Computed values

ωB97X-D3(BJ) run on gaseous IrO2Cl2, name: dichlorodioxoiridium finished: center-to-ligand Ir-O separation = 1.701 Å, center-to-ligand Ir-Cl separation = 2.224 Å, Cl–Ir–Cl angle = 89 degrees, angle between the Ir–Cl and Ir–O bonds = 111 degrees, O–Ir–O angle = 119 degrees